Calculated properties

Crystal	Symmetry	Method	Fröhlich α (electron or hole, whichever is larger) with r2SCAN phonons
hexagonal Bi2Si3O9	P63/m, no. 176	r²SCAN's bands and phonons, by Fröhlich's formula	4.1
SbO(PO4)	C2/c	r²SCAN's bands and phonons, by Fröhlich's formula	5.0